DFT results

## Ru(0001) surface covered by disordered RuO2 with 3.8 OH/nm² (Ru native-oxide model), H2 adsorbed on a full inhibitor layer of bis(dimethylamino)dimethylsilane (bound by SiMe2(NMe2)2 + H* → SiC4H12N* + C2H7N; 1.9 per nm²), surface cell area 1.57 nm²
r2SCAN+rVV10 results
remark: one patch of a glass that a learned potential made; the reference surface relaxed to a lower form
adsorption-induced dipole moment per cell, positive if its positive end points away from the surface: 0.01 e Å
adsorption-induced work function change: -0.02 eV
ΔE_ZPE of adsorption: 0.06 eV
entropy change on adsorption (harmonic approximation, 250 °C, 1 bar): -78 J/(mol K)